We ran DFT-PBEsol on a sheet of GaS and found that its ionisation energy is 6.3 eV.
We ran DFT-HSE06 on an isolated sheet of GaP and found that its ionisation energy is 5.8 eV.
We ran rSCAN on a sheet of PbGeAs2 (on the lattice of PbSiAs2) (remark: doubtful) and found that its ionisation energy is 4.0 eV.
We ran DFT-r2SCAN on a sheet of WSSe (+2.4% biaxial strain in its plane) (remark: doubtful) and found that its ionisation energy is 5.8 eV.
We ran DFT-PBE on an isolated sheet of BiGe2SbS5 (remark: doubtful) and found that its ionisation energy is 5.7 eV.
When an isolated sheet of GeBiSbTe4 is calculated with DFT-HSE06, the ionisation energy is 5.4 eV.
When an isolated sheet of BiSbTe3 is calculated with r2SCAN+D4 (remark: doubtful), the ionisation energy is 5.3 eV.
When an isolated sheet of Ge2BiSb3Te8 is calculated with PBE0@PBE (remark: doubtful), the ionisation energy is 5.1 eV.
We ran DFT-PBE on a sheet of AlHO2 and found that its ionisation energy is 5.8 eV.
When an isolated sheet of ordered W0.5Mo0.5Se2 (both in-plane lattice constants changed by +3%) is calculated with WC, the ionisation energy is 5.4 eV.
We ran PBE+SOC on an isolated sheet of MoO3 (both in-plane lattice constants changed by +0.75%) and found that its ionisation energy is 8.2 eV.
When an isolated sheet of WS2 is calculated with HSE06@PBE, the ionisation energy is 5.9 eV.